Simulation summary

Q: What does r²SCAN give for InO(OH) (indium oxyhydroxide) in P213?
A: The indium electric field gradient (Vzz) is 7.64 ×10²¹ V/m², the electric field gradient asymmetry η at the indium nucleus is 0.00, the absolute value of eQV_zz/h at the indium nucleus is 143 MHz, the position of the highest-frequency peak in the indium NQR spectrum is 23.8 MHz, the hydrogen electric field gradient (Vzz) is 1.77 ×10²¹ V/m² and the electric field gradient asymmetry η at the hydrogen nucleus is 0.00.

Task: estimate the r²SCAN result for Ta3MnB7 in Cmcm.
Answer: manganese electric field gradient (Vzz) 2.88 ×10²¹ V/m², electric field gradient asymmetry η at the manganese nucleus 0.12, absolute value of eQV_zz/h at the manganese nucleus 23.0 MHz and position of the highest-frequency peak in the manganese NQR spectrum 6.88 MHz